[r²SCAN] strontium monofluorophosphate [P21/c]: bulk modulus = 59 GPa
[r2SCAN+rVV10] Ta2OTe4Br10 [P-1]: bulk modulus = 18 GPa
[r²SCAN] Eu2H3Br [P-3m1]: bulk modulus = 42 GPa
[r²SCAN] HoNiAl [P-62m]: bulk modulus = 103 GPa
[r²SCAN] Sr2LaRh9 [R-3m]: bulk modulus = 137 GPa
[r²SCAN] ScZrGe4 [Amm2]: bulk modulus = 99 GPa
[r²SCAN] ytterbium oxysulfide [P-3m1]: bulk modulus = 127 GPa
[r2SCAN+rVV10] Y3Se4 [C2/m]: bulk modulus = 52 GPa
[r²SCAN] Mg3Pt2Ag [P4/mmm]: bulk modulus = 102 GPa
[r²SCAN] CuCoTiS4 [Imma]: bulk modulus = 108 GPa
[r²SCAN] ScTaCo2Sb2 [Pmn21]: bulk modulus = 146 GPa
[r2SCAN+U] AgMo3O4(PO4)3 [P-1]: bulk modulus = 58 GPa